crystal & symmetry & system & functional & remark & defect formation energy [eV] \\
\hline
CrVO4-type PVO4 & - & Va(V) (q = 0), 36 atoms per supercell, pure elements as reference & r²SCAN & not the ground state & 6.48 \\
MgTiCu4 & F-43m & v(Mg) (q = 0), 24 atoms per supercell, pure elements as reference & HSE & doubtful: it includes the strain energy of another functional's geometry & 1.89 \\
NiAgCu2 & P4/mmm & v(Cu) (q = 0), 32 atoms per supercell, pure elements as reference & r²SCAN & - & 1.15 \\
ZrTaSe2Te2 & P-3m1 & Ta(Te) (q = 0), 24 atoms per supercell, pure elements as reference & rVV10 & - & 2.71 \\
Ag3Cu2Al5 & Cm & v(Al) (q = 0) (next to 4 Ag, 6 Al and 2 Cu), 30 atoms per supercell, pure elements as reference & PET-OMAD-S (machine-learned potential) & - & 0.53 \\
NaCrSe2 & P-3m1 & neutral Na vacancy, 36-atom cell, from the pure elements & PET-OMat-S (machine-learned potential) & - & 1.66 \\
RbLaS2 & R-3m & v(La) (q = 0), 28 atoms per supercell, pure elements as reference & PET-OMat-S (machine-learned potential) & - & 9.85 \\
Sr2IrN2 & I4/mmm & v(Ir) (q = 0), 25 atoms per supercell, pure elements as reference & HSE & doubtful: it includes the strain energy of another functional's geometry & 1.44 \\
La12Y3In & P4/mmm & In(i) (q = 0), 32 atoms per supercell, pure elements as reference & PET-OMat-S (machine-learned potential) & - & 0.58 \\
Ru3CuAl4 & Pmmm & neutral Al-on-Ru antisite (8-fold site), 32-atom cell, from the pure elements & r2SCAN+SOC & doubtful: it includes the strain energy of another functional's geometry & 1.31 \\
LaAl3Si & I4mm & v(Al) (q = 0) (4-fold site), 25 atoms per supercell, pure elements as reference & MACE-MPA-0 (machine-learned potential) & - & 0.45 \\
Ca2Ir3O8 & R-3m & v(Ir) (q = 0), 26 atoms per supercell, pure elements as reference & PET-OMat-S (machine-learned potential) & - & 2.01 \\